Simulation summary

We ran SevenNet-l3i5 (machine-learned potential) on V2Fe [P-3m1] and found that its K0 is 143 GPa.